| Compound | Symmetry | Theory | Result |
|---|---|---|---|
| FeCoNi | I4mm | r2SCAN meta-GGA | N(E) within ~0.2 eV of E_F 0.822 states/eV per atom; mean magnitude of the group velocity on the Fermi surface 3.218 10⁵ m/s; spin polarization near E_F -64.93 %; largest local spin magnetic moment μ_spin 2.820 Bohr magnetons |
| ZrGa2-type TiAl2 | - | DFT (PBE) | N(E) within ~0.2 eV of E_F 0.429 states/eV per atom |